Computed values

La2TiIr4Ge3 (space group P-4m2); DFT-PBEsol; electronic density of states near the Fermi level (within about 0.4 eV) 0.659 states/eV per atom
CrB-type tantalum monoboride; SCAN; electronic density of states near the Fermi level (within about 0.4 eV) 0.200 states/eV per atom